Calculated properties

Within r²SCAN, UFeB4 (Pbam) is found to have a DOS at the Fermi level of 0.52 per eV per atom.

Within r²SCAN, monoclinic copper neptunium selenide (CuNpSe2) (P21/c, no. 14) is found to have an elastic constant C11 of 84.7 GPa, an elastic constant C12 of 46.2 GPa, an elastic constant C13 of 43.7 GPa, an elastic constant C22 of 134 GPa, an elastic constant C23 of 45.1 GPa and an elastic constant C33 of 118 GPa.

rhombohedral MgAl2Se2S2 (R-3m, no. 166) was studied in r2SCAN+rVV10, where its absolute value of the nuclear quadrupole coupling constant of aluminum equals 10.0 MHz, its highest-frequency Al NQR line equals 3.01 MHz, its electric field gradient (EFG) Vzz at selenium nuclei equals -12.5 ×10²¹ V/m², its asymmetry parameter of the electric field gradient at Se equals 0.00, its electric field gradient (EFG) Vzz at sulfur nuclei equals 7.18 ×10²¹ V/m² and its asymmetry parameter of the electric field gradient at S equals 0.00.

Within r2SCAN shifted to the HSE06 gap, tetragonal MgSO4 (I-4, no. 82) is found to have a long-wavelength refractive index of 1.42, a high-frequency dielectric constant of 2.01, a n(589 nm) of 1.43, an optical anisotropy Δn in the long-wavelength limit of 0.005, a birefringence (λ = 589 nm) of 0.005 and a V-number of 84. As measured, MgSO4 (phase not stated) has a refractive index of 1.58 (powder, filler pigment).

Within HSE06, monoclinic Ca2(O2)F2 (C2/m, no. 12) is found to have a theoretical min. direct gap of 6.29 eV and a theoretical band gap with SOC of 5.81 eV.

tetragonal CaIr2GeSi (I4mm, no. 107) was studied in r²SCAN, where its intraband plasma frequency equals 4.40 eV, its vF,rms equals 7.17 ×10⁵ m/s, its ρλ equals 18.4 ×10⁻¹⁶ Ω m², its min. plasma freq. equals 4.02 eV, its plasma frequency along the direction where it is highest equals 5.08 eV and its product of bulk resistivity and mean free path (ρ0λ) along the optimal axis equals 14.6 ×10⁻¹⁶ Ω m².

triclinic NbS2Br2 (P-1, no. 2) was studied in r2SCAN + spin-orbit coupling, where its bandgap (r2SCAN, SOC included) equals 1.70 eV.

tetragonal lanthanum scandium silicide (LaScSi) (P4/nmm, no. 129) was studied in r²SCAN, where its DOS at the Fermi level equals 0.60 per eV per atom.

Within r²SCAN, Ti3RhPdIn3 (P-6) is found to have an imaginary part of the interband dielectric function at 3 eV of 15 and an imaginary part of the interband dielectric function at 5 eV of 9.5.

Within r2SCAN+rVV10, triclinic C10H10O4 (P-1, no. 2) is found to have an electron DOS effective mass of 9.1 m0, a conduction-band effective DOS at room temperature of 6.9e+20 cm⁻³, an energy of the next conduction band above the lowest one of 0.11 eV, an effective mass (holes) of 8.4 m0, a DOS effective mass m*_DOS (holes) of 8.7 m0 and a hole effective density of states (Nv) at room temperature of 6.4e+20 cm⁻³.

Within r2SCAN+U, tetragonal neodymium nickel oxide (Nd4Ni3O8) (I4/mmm, no. 139) is found to have a bulk/shear modulus ratio of 2.63, a longitudinal sound velocity of 5.56 km/s, a shear wave velocity of 2.80 km/s, a Debye-averaged speed of sound of 3.14 km/s, a Debye characteristic temperature of 395 K and a minimum lattice thermal conductivity κ_min of 1.1 W/m·K.

Within r²SCAN, tetragonal In-Ga compound In3Ga4 (I4/mmm, no. 139) is found to have a Ga 4p PDOS per atom integrated over occupied states of 1.8 and a band center ε_4p − EF of occupied Ga states of -4.08 eV.

Within r²SCAN, orthorhombic scandium gold tin nitride (Sc4AuSnN) (Cmcm, no. 63) is found to have a nearest-neighbour Sc–N distance of 2.19 Å, a nearest-neighbour Sc–Au distance of 2.77 Å and a nearest-neighbour Sc–Sn distance of 2.88 Å.

Within r2SCAN+rVV10, Cs2PSe5 (P-1) is found to have a mean atomic volume of 34.6 A^3/atom.

Within r²SCAN, TiIr5Ga4 (P4/mmm) is found to have a mean atoms-in-molecules (AIM) basin volume for Ti of 8.3 Å^3, a mean atoms-in-molecules (AIM) basin volume for Ir of 18.5 Å^3 and a mean atoms-in-molecules (AIM) basin volume for Ga of 10.1 Å^3.

tetragonal calcium vanadium fluoride (CaVF4) (I41md, no. 109) was studied in r2SCAN + spin-orbit coupling, where its magnetocrystalline anisotropy constant equals -0.048 MJ/m³, its magnetocrystalline anisotropy energy equals -0.025 meV per magnetic atom and its spin magnetisation equals 0.41 T.

Within r2SCAN+rVV10, monoclinic sodium uranium neptunium sulfide (Na2UNp2S6) (C2/m, no. 12) is found to have a me* of 1.60 m0.

Within r²SCAN, SrNi3Zn2 (P6/mmm) is found to have a mean atomic volume of 15.3 A^3/atom.

Within r²SCAN, trigonal NaAgGeF6 (P-31c, no. 163) is found to have an energy above hull (E_hull) of 17 meV/atom, a cohesion energy of 3.93 eV per atom and a ρ of 4.19 g/cm3.

The 119Sn Mössbauer resonance in orthorhombic Ca-Fe-Rh-Sn compound Ca2FeRhSn4 (Amm2, no. 38) was studied in r²SCAN, where its ⟨δ⟩ relative to CaSnO3 or SnO2 equals 1.95 mm/s.

ZrTa2C (Cmmm) was studied in r²SCAN, where its E_f equals -0.48 eV per atom.

orthorhombic Pb2BiSbO8 (Cmmm, no. 65) was studied in r2SCAN shifted to the HSE06 gap, where its real part of the refractive index for E ∥ a at 589 nm equals 2.38, its refractive index at 589 nm for light polarized along b equals 1.10 and its RI at 589 nm (along c) equals 3.06.

Within r2SCAN+rVV10, tetragonal Ba2CuSe2I2 (I4/mmm, no. 139) is found to have an E_f of -1.65 eV per atom.

Within r2SCAN shifted to the HSE06 gap, cubic cesium neodymium neptunium oxide (Cs2NdNpO6) (Fm-3m, no. 225) is found to have an energy at which direct absorption first reaches 10 per micrometre of 3.95 eV, an optical absorption coefficient for vertical transitions at a wavelength of 589 nm of 0.00 per μm and an ideal solar cell efficiency for a 0.5 μm thick absorber with direct absorption only of 1.5 %.

tetragonal Ca-Y-Rh compound CaY2Rh2 (P4/mbm, no. 127) was studied in r²SCAN, where its Y 4d PDOS per atom integrated over occupied states equals 2.0, its band center ε_4d − EF of occupied Y states equals -2.16 eV, its Rh 4d PDOS per atom integrated over occupied states equals 8.6 and its band center ε_4d − EF of occupied Rh states equals -2.22 eV.

Within r2SCAN+U+rVV10, Na3Li3MnI8 (R-3m) is found to have an in-plane (ab) hole effective mass of 1.4 m0 and an effective hole mass along the crystallographic c axis of 2.4 m0.

trigonal hafnium tin bromide (HfSnBr6) (P-31c, no. 163) was studied in r2SCAN+rVV10, where its theoretical spin-orbit-corrected direct band-gap energy equals 2.74 eV.

monoclinic Ag3RhCl2F6 (C2/m, no. 12) was studied in r²SCAN, where its average on-site plus induced spin moment μs per Rh equals 1.57 Bohr magnetons.

Within r²SCAN, orthorhombic lanthanum yttrium tantalum oxide (La2YTaO7) (Cmcm, no. 63) is found to have a Ta 5d PDOS per atom integrated over occupied states of 2.3, a tantalum 5d band centre (filled states only, valence band top at zero) of -3.76 eV, an O 2p PDOS per atom integrated over occupied states of 4.8 and an oxygen 2p band centre (filled states only, valence band top at zero) of -2.01 eV.

tetragonal SnRuSbO6 (P42nm, no. 102) was studied in r²SCAN, where its band gap pressure coefficient equals 28.6 meV/GPa, its theoretical bandgap volume deformation potential αV equals -6.29 eV, its theoretical change in the smallest direct energy gap per unit volumetric strain equals -6.33 eV, its slope of ln(magnetic moment) vs. ln(volume) equals 0.28 and its bulk modulus B equals 220 GPa.

tetragonal scandium cobalt gallium selenide (Sc2CoGaSe) (P4/nmm, no. 129) was studied in r²SCAN, where its max. atomic-sphere spin moment ms equals 1.10 Bohr magnetons.

Within r²SCAN, tetragonal Rh-Pd-Pt compound RhPd6Pt (P4/mmm, no. 123) is found to have a closest Pd–Pd contact distance of 2.74 Å, a nearest-neighbour Rh–Pd distance of 2.74 Å and a nearest-neighbour Pd–Pt distance of 2.76 Å.